First-principles data

formula & symmetry & system & method & remark & E_b of interstitial B to the vacancy (no ZPE, E_b > 0 for attraction) [eV] \\
\hline
titanium aluminide & P4/mmm & B at a vacancy trap on the Ti sublattice, B with 4 Ti and 8 Al neighbors & r2SCAN & not checked against measurements; run without spin, though r2SCAN would give the crystal moments & 0.23 \\